DFT results

Q: What does r²SCAN on HSE06 geometries give for W at an interstitial site (W_i) in monoclinic HfO2 (P2_1/c, No. 14) (charge +3, spin 1/2, about C1 symmetry, nucleus: O with 1 W at 2.05 Å and 4 Hf at 2.13 to 2.51 Å, 2.05 Å from the atom with the most spin)?
A: The ¹⁷O nuclear quadrupole coupling e²Qq/h is -2.99 MHz and the spin density integrated over the atom's Voronoi cell is 0.040 electrons.

Task: estimate the r²SCAN on HSE06 geometries result for C on O's site next to Ge on Si's site in alpha-quartz SiO2 (P3221) (charge -1, spin 1/2, about C1 symmetry, nucleus: O with 2 Si at 1.60 to 1.65 Å, 2.81 Å from the atom with the most spin).
Answer: ¹⁷O nuclear quadrupole coupling e²Qq/h -4.78 MHz and spin density integrated over the atom's Voronoi cell 0.032 electrons